When ScAl3O6 (R3) (ε = +3.6% along [0001], all other strain components zero) is calculated with rigid-ion Morse (force field), the wavenumber of the lowest-lying optical phonon at the Brillouin zone centre (negative if imaginary) is 198.2 cm⁻¹.
When ZnPbS2 (P4/mmm) is calculated with PET-OMat-S (machine-learned potential), the wavenumber of the lowest-lying optical phonon at the Brillouin zone centre (negative if imaginary) is -142.1 cm⁻¹.
When FeCo2Pt3Ni2 (P4mm) is calculated with MACE-MPA-0 (machine-learned potential), the wavenumber of the lowest-lying optical phonon at the Brillouin zone centre (negative if imaginary) is 55.90 cm⁻¹.
We ran r2SCAN+rVV10 on In2S3 (R-3m) and found that its wavenumber of the lowest-lying optical phonon at the Brillouin zone centre (negative if imaginary) is -82.66 cm⁻¹.
We ran LDA on GaAlSb2 (R3m) (uniaxially strained by -1.5% along [0001]) and found that its wavenumber of the lowest-lying optical phonon at the Brillouin zone centre (negative if imaginary) is 44.70 cm⁻¹.
When Hf5VC4 (P-3m1) is calculated with PET-OMat-S (machine-learned potential), the wavenumber of the lowest-lying optical phonon at the Brillouin zone centre (negative if imaginary) is -31.62 cm⁻¹.
We ran LDA on AgInAsI (R3m) and found that its wavenumber of the lowest-lying optical phonon at the Brillouin zone centre (negative if imaginary) is 25.71 cm⁻¹.
When TaVN2 (Imm2) is calculated with PET-OMat-S (machine-learned potential), the wavenumber of the lowest-lying optical phonon at the Brillouin zone centre (negative if imaginary) is 274.0 cm⁻¹.
We ran PBEsol on SiGe (P3m1) (under biaxial strain of -0.8% in the (0001) plane) and found that its wavenumber of the lowest-lying optical phonon at the Brillouin zone centre (negative if imaginary) is 53.29 cm⁻¹.
When Mg5SSe2Te2 (Imm2) is calculated with PET-OMAD-S+D3(BJ) (machine-learned potential), the wavenumber of the lowest-lying optical phonon at the Brillouin zone centre (negative if imaginary) is 31.57 cm⁻¹.
When SrCaTi2O6 (P4mm) is calculated with PBEsol, the wavenumber of the lowest-lying optical phonon at the Brillouin zone centre (negative if imaginary) is -49.56 cm⁻¹, the ⟨ε_∞⟩ is 6.014, the directionally averaged long-wavelength refractive index is 2.452 and the Δn (n_e − n_o) is -0.084.
We ran SevenNet-l3i5 (machine-learned potential) on Nb2GeC (P3m1) and found that its wavenumber of the lowest-lying optical phonon at the Brillouin zone centre (negative if imaginary) is 44.48 cm⁻¹.
When AuBiZr2O6 (P4/mmm) is calculated with MACE-MPA-0 (machine-learned potential), the wavenumber of the lowest-lying optical phonon at the Brillouin zone centre (negative if imaginary) is -161.1 cm⁻¹.
When La4N2Se3 (Pnnm) is calculated with r2SCAN+D3(BJ)-ATM, the wavenumber of the lowest-lying optical phonon at the Brillouin zone centre (negative if imaginary) is 34.01 cm⁻¹.
We ran PET-OMat-S (machine-learned potential) on InAlO3 (P6_3/mmc) (uniaxially strained by -1% along [0001]) and found that its wavenumber of the lowest-lying optical phonon at the Brillouin zone centre (negative if imaginary) is 92.51 cm⁻¹.
We ran MACE-MPA-0 (machine-learned potential) on InAl5N5P (P3m1) and found that its wavenumber of the lowest-lying optical phonon at the Brillouin zone centre (negative if imaginary) is 56.34 cm⁻¹.
We ran PBE on Ba2PbHfO6 (P4/mmm) and found that its wavenumber of the lowest-lying optical phonon at the Brillouin zone centre (negative if imaginary) is 18.69 cm⁻¹.
We ran GFN1-xTB (tight binding) on B6N5P (P-6m2) and found that its wavenumber of the lowest-lying optical phonon at the Brillouin zone centre (negative if imaginary) is -876.6 cm⁻¹.
We ran PBEsol on CsCl-type RbI (Pm-3m) (-2% biaxial strain in the (001) plane) and found that its wavenumber of the lowest-lying optical phonon at the Brillouin zone centre (negative if imaginary) is 67.84 cm⁻¹.
When Ga7AlAs8 (P-4m2) is calculated with PET-OMat-S (machine-learned potential), the wavenumber of the lowest-lying optical phonon at the Brillouin zone centre (negative if imaginary) is 40.86 cm⁻¹.
When 4H-Au (P63/mmc) is calculated with rev-vdW-DF2, the wavenumber of the lowest-lying optical phonon at the Brillouin zone centre (negative if imaginary) is 32.57 cm⁻¹.
When Lu2GaScSe6 (P-6m2) is calculated with MACE-MPA-0 (machine-learned potential), the wavenumber of the lowest-lying optical phonon at the Brillouin zone centre (negative if imaginary) is -57.74 cm⁻¹.
We ran optB88-vdW on WSe2 (P6_3/mmc) (in the unit cell of WS2) and found that its wavenumber of the lowest-lying optical phonon at the Brillouin zone centre (negative if imaginary) is 38.61 cm⁻¹.
We ran rigid-ion Morse (force field) on LiNbO3-type MgSiO3 (ε = -2.4% along [1-100], all other strain components zero) and found that its wavenumber of the lowest-lying optical phonon at the Brillouin zone centre (negative if imaginary) is 209.0 cm⁻¹.
We ran PET-OMat-S (machine-learned potential) on SrZrNi10 (P6/mmm) and found that its wavenumber of the lowest-lying optical phonon at the Brillouin zone centre (negative if imaginary) is 82.38 cm⁻¹.
We ran PET-OMAD-S (machine-learned potential) on antifluorite Mg2Sn and found that its wavenumber of the lowest-lying optical phonon at the Brillouin zone centre (negative if imaginary) is 185.7 cm⁻¹.
We ran SevenNet-l3i5 (machine-learned potential) on Sc2ZrAs2S2 (Pmmm) and found that its wavenumber of the lowest-lying optical phonon at the Brillouin zone centre (negative if imaginary) is 49.49 cm⁻¹.
When damiaoite (PtIn2) (under biaxial strain of +2% in the (001) plane, other dimensions fixed) is calculated with PBEsol, the wavenumber of the lowest-lying optical phonon at the Brillouin zone centre (negative if imaginary) is 123.2 cm⁻¹.
We ran MACE-MPA-0 (machine-learned potential) on ZnIn2SiO6 (P-6m2) and found that its wavenumber of the lowest-lying optical phonon at the Brillouin zone centre (negative if imaginary) is 64.37 cm⁻¹.
When AlBP2 (P3m1) (in the unit cell of GaBP2) is calculated with PET-MAD-S 1.6 (machine-learned potential), the wavenumber of the lowest-lying optical phonon at the Brillouin zone centre (negative if imaginary) is 136.5 cm⁻¹.
We ran PBE on Mg2ZnO3 (P-6m2) (uniaxially strained by +2.4% along [1-100]) and found that its wavenumber of the lowest-lying optical phonon at the Brillouin zone centre (negative if imaginary) is 101.2 cm⁻¹, its ⟨ε_∞⟩ is 3.553 and its directionally averaged long-wavelength refractive index is 1.885.
When rock-salt YAs (Fm-3m) (-2.25% uniaxial strain along [001], other dimensions held) is calculated with PBEsol, the wavenumber of the lowest-lying optical phonon at the Brillouin zone centre (negative if imaginary) is 188.8 cm⁻¹.